Task: estimate the r2SCAN meta-GGA result for Nb3N (space group Pnma).
Answer: volume 15.1 Å³/atom

Q: What does r2SCAN meta-GGA give for MnNi6Be3Si2 (space group #129)?
A: The volume is 10.0 Å³/atom.

Task: estimate the r2SCAN meta-GGA result for HfMn2B4 (space group #71).
Answer: volume 9.2 Å³/atom

Task: estimate the r2SCAN meta-GGA result for W5Ge3 (space group #140) (NSP calculation).
Answer: volume 15.1 Å³/atom